Computed values

compound & case & theory & remark & result \\
\hline
In-Ga-Zn oxide (amorphous, 1:1:4 metal atomic ratio) & O atom (bonded to 1 Ga and 3 Zn; 2.73 Å from the defect) at interstitial H (charge -1; as H on metal; nearest metals Zn at 1.7 Å, In at 1.8 Å, Zn at 2.6 Å, Ga at 3.2 Å and Zn at 3.2 Å) & LAK on r2SCAN geometries & such values missed their lab check; a learned potential made the glass; usually not the lowest form at this charge & C_Q (e²qQ/h) of ¹⁷O -2.66 MHz \\
wurtzite Al0.75Sc0.25N with Ca on 6.25% of the cation sites and compensating vacancies on 2.08% of the N sites & stress-free, one quasi-random Al33Sc12Ca3N47 cell, lowest unconstrained path found for polarization reversal in 48 formula units & DFT (LDA) & not checked against measurements & barrier height for polarization switching 64.7 meV per formula unit \\
O migration (inward) at TaSi2(10-12) (Si termination) & 1.0 O atoms/nm², from its most stable site up to 2.15 Å deep to that 2.15 to 4.3 Å deep & RPBE + harmonic transition-state theory on rescaled rev-vdW-DF2 geometries and vibrations & not checked against measurements & decadic logarithm of the 200 °C rate coefficient in s⁻¹ 4.6; decadic logarithm of the 300 °C rate coefficient in s⁻¹ 6.1; decadic logarithm of the 400 °C rate coefficient in s⁻¹ 7.1 \\
α-cristobalite SiO2(101) surface with a single-silanol density of 4.9 nm⁻² & reaction O-Mg(C5H5)* + H2O → O-Mg(OH)* + CpH (co-reactant's ligand exchange; following O-H* + MgCp2 → O-Mg(C5H5)* + CpH; the grafted Mg is bonded to one O and one OH of the surface), 1.63 nm² cell & r2SCAN+rVV10 & - & ZPE correction to the activation barrier, relative to the adsorbed state -0.15 eV; change in the transition-state energy on including ZPE, versus separated reactants -0.03 eV; zero-point correction to E_ads before reaction 0.12 eV; ZPE(separated products) − ZPE(separated reactants) 0.03 eV \\